Calculated properties

r2SCAN, for the best-conducting or the mean polarisation gives L12 YAl3 (Pm-3m) a lowest plasmon energy ħω_p (highest-conductivity or averaged polarization) of 14.94 eV.
DFT-r2SCAN predicts that ZnInPS (P-42_1m, tetragonal) has an electron effective mass m* of 0.14 m_e.
r2SCAN, of the electrons alone gives Li2PbO3 (C2/c, monoclinic) an index of refraction (n) of 2.202 and an optical anisotropy Δn of 0.171.
r2SCAN's bands fitted to HSE06's (without spin-orbit coupling) gives LiZn4GaO6 (C222, orthorhombic) (temperature: 300, bands: hse06, carriers: electrons, doping: 19) a HSE06 bandgap used in the calculation of 3.12 eV.